First-principles data

crystal; case; functional; remark; result
H-terminated Si(001)-(2×1) except at the reaction site; "reaction SiH2* → Si* + H2(g) (elimination from an adsorbed fragment; the group's H leaves with one of its own H atoms) bridging the two atoms of one dimer (Si and Si), 2.36 nm² slab cell"; rev-vdW-DF2//r²SCAN+rVV10; not checked against measurements; "reaction energy to the separated products 1.45 eV; surface reaction energy excluding product desorption 1.42 eV; energy required to desorb the gaseous product 0.04 eV"
elementary step Si2H6* + F* ⟶ SiH3SiH2* + HF* on F-precovered Mo(110) at 7.1 F per nm²; simulation cell of 1.12 nm² in the surface plane; r²SCAN+rVV10//rev-vdW-DF2; "not checked against measurements; the layer rearranges into a higher form than its reference, and a lower one may exist; an adsorbate has partly split; an adsorbed state may be short-lived; it may split as it lands"; ΔE_rxn (species adsorbed separately) -0.03 eV
CCC(CH2)CO(a) → CH2CCC(a) + CO(a) on the ruthenium (10-15) surface; -; r²SCAN+rVV10//rev-vdW-DF2; not checked against measurements; ΔE_rxn (species adsorbed separately) -0.46 eV
hydroxylated monoclinic ZrO2(-111), with 4.5 bridging OH per nm²; "reaction O-H* + (O)2Zr(NMe2)2* → (O)3Zr(NMe2)* + HNMe2 (later ligand exchange; following O-H* + Zr(NMe2)4 → O-Zr(NMe2)3* + HNMe2 and then O-H* + O-Zr(NMe2)3* → (O)2Zr(NMe2)2* + HNMe2; the grafted Zr is bonded to four O of the surface), 1.33 nm² cell"; ωB97M-V//r²SCAN+rVV10; "not checked against measurements; may be largely strain; the initial surface has a lower form"; "reaction energy to the separated products 1.60 eV; surface reaction energy excluding product desorption -0.10 eV"
dissociation step *Ti(CH3)Cl3 → *TiCl3 + *CH3 on the (100) facet of TiN terminated by both N and Ti; -; RPBE//rev-vdW-DF2; this method puts whole depositions too far uphill; ΔE_rxn (species adsorbed separately) 0.71 eV
reaction Sc(CH3NC(CH3)NCH2)(Me-amd)* → Sc(Me-amd)* + CH3NC(CH3)NCH2* on Sc/Si-terminated ScSi(010) (axes c < a < b); Me-amd: N,N'-dimethylacetamidinate; optB88-vdW//rev-vdW-DF2; "this method puts whole depositions too far uphill; the program warned about an electronic state"; ΔE_rxn (species adsorbed separately) 1.69 eV
*WO3 → *WO2 + *O over W(110); -; optB88-vdW//rev-vdW-DF2; this method puts whole depositions too far uphill; ΔE_rxn (species adsorbed separately) -1.03 eV
α-cristobalite SiO2(101) with single silanols (one OH per surface Si) at 4.9 per nm²; "reaction O-Hf(NEtMe)3* → O-Hf(NEtMe)(NMeCHMe)* + HNEtMe (hydrogen transfer between ligands; following O-H* + Hf(NEtMe)4 → O-Hf(NEtMe)3* + HNEtMe; the grafted Hf is bonded to one O and one OH of the surface), 1.63 nm² slab cell"; HSE06-D3(BJ)//r²SCAN+rVV10; not checked against measurements; reaction energy to separated products at the most favourable site found 2.28 eV
H-terminated Si(001)-(2×1) except at the reaction site; "reaction SnCl4(g) → SnCl3* + Cl* (dissociative adsorption; SnCl3 goes to the Ge atom and Cl to the Si atom) at the two atoms of one dimer (bare Si and bare Ge), 2.36 nm² slab cell"; rev-vdW-DF2//r²SCAN+rVV10; not checked against measurements; product energy referenced to the separated reactants -2.96 eV
*CCN → *C2 + *N over Rh(211); -; r²SCAN+rVV10//rev-vdW-DF2; "not checked against measurements; the slab's lower magnetic state isn't used"; ΔE_rxn (species adsorbed separately) -0.71 eV
reaction Ni(Cp)* + H* → Ni* + CpH* on Si-terminated NiSi2(111); -; optB88-vdW//rev-vdW-DF2; this method puts whole depositions too far uphill; ΔE_rxn (species adsorbed separately) -0.08 eV
SiC* ⟶ C* + Si* on RuAl(100) with Al termination; -; rev-vdW-DF2; not checked against measurements; ΔE_rxn (species adsorbed separately) 0.32 eV
the reaction Ta(HN(CH3)2)(N(CH3)2)2N* → Ta(N(CH3)2)2N* + HN(CH3)2* on N-terminated ε-TaN(10-11); -; RPBE//rev-vdW-DF2; this method puts whole depositions too far uphill; ΔE_rxn (species adsorbed separately) -1.32 eV
a-HfO2 (6.7 OH/nm²); reaction O-H* + WCl5 → O-WCl4* + HCl, lateral cell area: 1.19 nm²; ωB97M-V//r²SCAN+rVV10; "not checked against measurements; one patch of a glass that a learned potential made"; ΔE_rxn (separated reactants → separated products, surface annealed) -2.57 eV
H-terminated Ge(111); "reaction SnH4(g) + H* → SnH3* + H2(g) (exchange with a surface group; the two bonds swap partners) at a surface Ge atom, 1.25 nm² slab cell"; RPBE//r²SCAN+rVV10; "not checked against measurements; other bonds change too; the product isn't quite the equation's"; "E(separated products) − E(separated reactants) 0.56 eV; reaction energy to the adsorbed product state, referenced to the separated reactants, before desorption 0.56 eV; energy required to desorb the gaseous product 0.00 eV"
bare Cu(111); "reaction RuO4 → RuO4* (between the inhibitors) at a full inhibitor layer of butylamine (bound by BuNH2 → C4H10N* + ½ H2; 6.1 per nm²), 1.48 nm² cell"; optB88-vdW//r²SCAN+rVV10; not checked against measurements; reaction energy with the products still adsorbed, referenced to the separated reactants -1.65 eV
CH3NH2(a) → CH2NH2(a) + H(a) on Al3Sc(111)-Al/Sc; -; r²SCAN+rVV10//rev-vdW-DF2; not checked against measurements; ΔE_rxn (species adsorbed separately) 0.09 eV
formation of MoO(NH)Cl3* and HCl* from MoO(NH)Cl4* and H* on the (001) facet of β-Mo2N terminated by both molybdenum and nitrogen; -; r²SCAN+rVV10//rev-vdW-DF2; this method puts whole depositions too far uphill; ΔE_rxn (species adsorbed separately) -0.46 eV
amorphous Si3N4 with 4.3 NH2 and 4.3 NH per nm²; "reaction N-H* + Ru(tmm)(CO)3 → N-Ru(CO)3(tmm·H)* (Ru(tmm)(CO)3 = tricarbonyl(trimethylenemethane)ruthenium) at a full inhibitor layer of acetic acid (bound by AcOH + NH2* → C2H3O2* + NH3; 4.3 per nm²), less one molecule per cell,, 1.16 nm² cell"; optB88-vdW//r²SCAN+rVV10; "not checked against measurements; its edge-sharing tetrahedra may be unusually reactive; one patch of a glass that a learned potential made; the slab has a lower form"; reaction energy with the products still adsorbed, referenced to the separated reactants 0.24 eV
ligand dissociation step Al(N(CH3)2)F2_ads → AlF2_ads + N(CH3)2_ads on the Al-terminated Al3Ti(110) slab; -; rev-vdW-DF2; this method puts whole depositions too far uphill; ΔE_rxn (species adsorbed separately) 0.40 eV
the reaction Si2H6* → 2 SiH3* on Si-terminated tetragonal MoSi2(112); -; RPBE//rev-vdW-DF2; not checked against measurements; ΔE_rxn (species adsorbed separately) -1.35 eV
the reaction CHOH* → CH* + OH* on Ni/Si-terminated NiSi(111); -; RPBE//rev-vdW-DF2; not checked against measurements; ΔE_rxn (species adsorbed separately) -1.74 eV
the reaction cyclo[CH(SiCl3)CHCHCHCH]* → (Cp)* + SiCl3* on Si-terminated C49-TiSi2(021) (axes a < c < b); -; rev-vdW-DF2; not checked against measurements; ΔE_rxn (species adsorbed separately) -0.17 eV
*IrH(PF3)4 → *Ir(PF3)4 + *H over Ir(111); -; rev-vdW-DF2; this method puts whole depositions too far uphill; ΔE_rxn (species adsorbed separately) -1.10 eV